DFT results

Y2Co3Ge [P63/mmc], (10-10) surface, 9.0 Å film / r²SCAN / mean density of states in a window of roughly ±0.2 eV centred on EF 0.659 states/eV per atom / spin polarisation near the Fermi level -24.90 % / maximum spin magnetic moment on a single atom 1.804 μB